Calculated properties

compound	space group	system	lab value	functional	remark	calculated band gap [eV]
WRuIr2	I-4m2	on the lattice of WRuNi2	-	HSE12s	-	0.0
LaCu	R-3m	-	-	MS1	-	0.0
Cd3Se2Te3Zn2	Imm2, No. 44	-	-	HSE12+SOC	-	1.5
BrCl3Cs2I2Sn	Fmm2, No. 42	+3% biaxial strain in the (100) plane, other dimensions held	-	AM05	-	1.2
MgO4Sc2	Fd-3m, No. 227	-	-	evGW0@r2SCAN	-	6.9
MgO6Sr2Te	C2/m, No. 12	on the lattice of Sr2PdTeO6	-	mBJ	-	4.0
AgHg2InTe4	I-42m, No. 121	-	-	vdW-DF2	-	0.0
cubic nickel diphosphide	Pa-3, No. 205	-	NiP2 (monoclinic, C2/c): band gap = 0.5 eV (polycrystal, thermal gap, extrapolated to 0 K, resistivity versus temperature)	vdW-DF3-opt2	-	0.0
KScTe2	P-3m1, No. 164	on the lattice of ScAgTe2	-	B1WC	-	1.4
Ge2Pb4S3Se3	C2/m, No. 12	-	-	HSE12s+SOC	-	0.3
Hf2NZr	Cmmm, No. 65	-	-	r2SCAN meta-GGA	-	0.0
AlAsGa2InP3	Pm, No. 6	-	-	r2SCAN meta-GGA	-	1.5
ZnGeP2	P-4m2	+3% biaxial strain in the (001) plane, other dimensions held	unstrained ZnGeP2 (I-42d): band gap = 2.2 eV	WC	-	0.0
Al3As2InP2	P3m1, No. 156	-	-	HSE06 hybrid DFT	-	2.2
calcite-type gallium borate	-	+1.6% uniaxial strain along [0001]	-	HSE06@PBE	-	5.9
AsB5N2P2	I-4m2, No. 119	-3% uniaxial strain along [001]	-	HSE06 hybrid DFT	-	0.9
BeCd2MgSe4	P-42m, No. 111	-	-	HSE06 hybrid DFT	-	2.5
Ag2MgGeSe2Te2	C2	-	-	HSE06 hybrid DFT	-	1.0
AsGe2PRu4Sr2	Amm2, No. 38	+2% biaxial strain in the (100) plane, other dimensions held	-	HSEsol+SOC	-	0.0
rubidium chloride	P63/mmc, No. 194	-	RbCl (NaCl type, Fm-3m): band gap = 8.2 eV	TASK	-	8.1
MoIrPt8	P4/m	-	-	HSE06 hybrid DFT	-	0.0
AgScSe2	I-42d, No. 122	on the lattice of AgInSe2	-	TASK	-	2.5
Ba3SiO5	P-43m	-	-	GGA-PBEsol	-	2.9
2H-gallium arsenide	-	-	GaAs (phase not stated): band gap = 1.4 eV (cesiated surface)	HISS	-	1.8
Na2HOCl	P21/m	-	-	HSE06 hybrid DFT	-	5.6
BiS2Ti	P-6m2, No. 187	+5.4% shear strain between [11-20] and [0001]	-	HSE06 hybrid DFT	-	0.0
Ge5SSe2Te2	R-3m, No. 166	-	-	GW (G0W0 from r2SCAN)	doubtful	0.2
Hf2N2Se	Immm, No. 71	-	-	GGA-PBEsol	-	1.8
Cu8NbTaTi2	C2/m, No. 12	-2% biaxial strain in the (010) plane	-	HSE06 hybrid DFT	-	0.0
C5Hf2Si3	Imm2, No. 44	-	-	M06-SX	-	0.0
C2Mo2Nb	R-3m, No. 166	-	-	DFT-LDA	-	0.0
N3Ti2Zr	P4/mmm, No. 123	-	-	HSE06 hybrid DFT	-	0.0